DFT (PBEsol) run on CuAu-ordered Ga2SbAs (P-4m2, no. 115), biaxial ε∥ = -0.8%, (100) plane finished: lowest optical phonon at the zone centre (negative if imaginary) = 56.89 cm⁻¹
SevenNet-l3i5 (machine-learned potential) run on bismuth indium gallium oxide (Bi2InGaO6) (P-3m1, no. 164) finished: lowest optical phonon at the zone centre (negative if imaginary) = -198.3 cm⁻¹
optB88-vdW run on Pb3S2Se (Immm, no. 71), under uniaxial strain of -0.75% in the [100] direction finished: lowest optical phonon at the zone centre (negative if imaginary) = -25.42 cm⁻¹
MACE-MPA-0 (machine-learned potential) run on Sr2SnZrS2O4 (I4/m, no. 87) finished: lowest optical phonon at the zone centre (negative if imaginary) = -134.9 cm⁻¹
DFT (r2SCAN) run on zirconium nitride (ZrN) (P63/mmc, no. 194), biaxial ε∥ = -0.5%, (11-20) plane finished: lowest optical phonon at the zone centre (negative if imaginary) = 180.1 cm⁻¹
DFT (PBE) run on strontium aluminum tin oxide (SrAl2SnO6) (R32, no. 155) finished: lowest optical phonon at the zone centre (negative if imaginary) = -213.8 cm⁻¹
MACE-MPA-0 (machine-learned potential) run on Ca2HfSnO6 (Pmm2) finished: lowest optical phonon at the zone centre (negative if imaginary) = -154.2 cm⁻¹
EAM (force field) run on intermetallic AuNi3 (R-3m, no. 166) finished: lowest optical phonon at the zone centre (negative if imaginary) = 55.11 cm⁻¹
DFT (PBE) run on Zn2SSe (P-4m2) finished: lowest optical phonon at the zone centre (negative if imaginary) = 78.25 cm⁻¹, mean electronic relative permittivity = 6.622
PET-OMat-S (machine-learned potential) run on cobalt platinum silicide (CoPtSi4) (R-3m, no. 166) finished: lowest optical phonon at the zone centre (negative if imaginary) = 32.44 cm⁻¹
DFT (PBEsol) run on rock-salt AgCl (Fm-3m), -1.5% uniaxial strain along [110] finished: lowest optical phonon at the zone centre (negative if imaginary) = 114.3 cm⁻¹, mean electronic relative permittivity = 5.478, long-wavelength refractive index (mean over directions) = 2.341 [experimental value: unstrained AgCl (Fm-3m): refractive index 2 (rounded); unstrained AgCl (NaCl type, Fm-3m): electronic permittivity 4.01]
DFT-LDA run on BSb (P3m1) finished: lowest optical phonon at the zone centre (negative if imaginary) = 16.87 cm⁻¹
CHGNet 0.3.0 (machine-learned potential) run on rhombohedral Cr2S3 finished: lowest optical phonon at the zone centre (negative if imaginary) = 130.0 cm⁻¹
PET-OMAD-S (machine-learned potential) run on ZnGeCl6, nanosheet finished: lowest optical phonon at the zone centre (negative if imaginary) = 73.19 cm⁻¹
DFT (PBEsol) run on defect chalcopyrite HgGa2S4 finished: lowest optical phonon at the zone centre (negative if imaginary) = 59.34 cm⁻¹, mean electronic relative permittivity = 6.983, long-wavelength refractive index (mean over directions) = 2.643 [experimental value: refractive index 2.5549 (at 600.9 nm, along c, 298 K)]
PET-OMat-S (machine-learned potential) run on NiAs-type ScTe finished: lowest optical phonon at the zone centre (negative if imaginary) = 113.9 cm⁻¹
PET-OMAD-S (machine-learned potential) run on tantalum vanadium nitride (TaVN2) (P3m1, no. 156) finished: lowest optical phonon at the zone centre (negative if imaginary) = 53.28 cm⁻¹
DFT (r2SCAN) run on nickel antimonide (Ni3Sb) (P63/mmc, no. 194), biaxial ε∥ = +1.5%, (0001) plane finished: lowest optical phonon at the zone centre (negative if imaginary) = 91.90 cm⁻¹
PET-OMat-S (machine-learned potential) run on ZrNbIr2 (Amm2) finished: lowest optical phonon at the zone centre (negative if imaginary) = 89.39 cm⁻¹
PET-OMat-S (machine-learned potential) run on Zn5Se2Te3 (R3m, no. 160) finished: lowest optical phonon at the zone centre (negative if imaginary) = 29.01 cm⁻¹
EAM (force field) run on intermetallic Fe2CoPd (P-6m2, no. 187) finished: lowest optical phonon at the zone centre (negative if imaginary) = 66.96 cm⁻¹
CHGNet 0.3.0 (machine-learned potential) run on zirconium silicide (ZrSi2) (Fddd, no. 70), keeping the TaSi2 lattice finished: lowest optical phonon at the zone centre (negative if imaginary) = 107.0 cm⁻¹
PET-OMAD-S (machine-learned potential) run on tiemannite (HgSe), biaxial ε∥ = +0.75%, (001) plane finished: lowest optical phonon at the zone centre (negative if imaginary) = 122.0 cm⁻¹
PET-OMat-S (machine-learned potential) run on indium gallium arsenide (InGaAs2) (P3m1, no. 156) finished: lowest optical phonon at the zone centre (negative if imaginary) = 43.52 cm⁻¹